{"compound": "KGaOSe", "space_group": "Pmm2", "method": "DFT-PBEsol", "mean density of states in a window of roughly ±0.2 eV centred on EF [states/eV per atom]": 0.208, "mean carrier speed at the Fermi energy [10⁵ m/s]": 3.885}
{"compound": "FeC4O4", "space_group": "Ibam", "method": "rev-vdW-DF2", "computed band gap [eV]": 2.01}
{"compound": "scandium oxide fluoride", "space_group": "R-3m", "method": "DFT-HSE06", "computed band gap [eV]": 6.27}
{"compound": "ZnIn4P4Se", "space_group": "R3m", "system": "+2.4% (0001) biaxial strain", "method": "r2SCAN50", "remark": "doubtful: the k-mesh, or the interpolation on it, may be too coarse", "computed min. direct gap [eV]": 3.288}
{"compound": "K2NaGeOF5", "space_group": "I4mm", "system": "+2.25% (110) biaxial strain", "method": "GW (G₀W₀@r2SCAN)", "computed band gap [eV]": 7.19}
{"compound": "Cr3Al4", "space_group": "I4/mmm", "system": "-1.6% (001) biaxial strain", "method": "PET-OMat-S (machine-learned potential)", "total energy per atom referenced to zero strain [meV atom⁻¹]": 4.802, "average in-plane stress (tensile positive) [GPa]": -3.652}
{"compound": "WAu3", "space_group": "Pmmn", "system": "uniaxial [010] strain of +1.5%, laterally clamped", "method": "DFT-HSE06", "computed band gap [eV]": 0.00}
{"compound": "Ti4Mo3", "space_group": "C2/m", "system": "+1.5% biaxial strain in the (100) plane", "method": "DFT-PBEsol", "V/N [Å³ per atom]": 15.8}
{"compound": "magnesium scandium selenide", "space_group": "I-4", "method": "DFT-HSE06", "V/N [Å³ per atom]": 29.9}
{"compound": "ZnWO4", "space_group": "P2/c", "system": "+1% uniaxial strain along [001]", "method": "HSEsol", "computed band gap [eV]": 4.38}
{"compound": "C4H5NO4S", "space_group": "P-1", "system": "-1% (100) biaxial strain", "method": "r2SCAN+D3(BJ)", "d_max from H to its first coordination shell [angstrom]": 1.092, "strain component in the direction normal to (100) [%]": 1.374}
{"compound": "Zn4NiAuGa2", "space_group": "P4/mmm", "method": "HISS", "mean density of states in a window of roughly ±0.2 eV centred on EF [states/eV per atom]": 0.225}
{"compound": "Hf3ZrS6Se2", "space_group": "C2/m", "method": "rev-vdW-DF2", "computed min. direct gap [eV]": 0.522}
{"compound": "Na2TaVS4", "space_group": "P-6", "method": "r2SCANh", "E_onset (α = 10 μm⁻¹) [eV]": 1.716, "spectral reflectance at 589 nm [%]": 42.69, "RI at 589 nm": 4.083, "extinction coefficient κ (λ = 589 nm)": 1.631, "RI at 193 nm": 2.211, "extinction coefficient κ (λ = 193 nm)": 1.628}
{"compound": "WSI4", "space_group": "P-1", "method": "rev-vdW-DF2", "remark": "doubtful", "directional harmonic mean hole mass ⟨1/mh*⟩⁻¹ [m_e]": 0.982}
{"compound": "Ag2CdSnSe3Te", "space_group": "Cm", "method": "N12", "V/N [Å³ per atom]": 29.0}